revPBE gives rhombohedral ScGaO3 in #155 a mean atomic volume of 11.3 Å^3/atom.

GGA-PBEsol predicts that tetragonal LaPd2Sb2 (100) in #129 (4.6 Å film) has a D(E) averaged from about 0.2 eV below to about 0.2 eV above E_F of 0.558 states/eV per atom.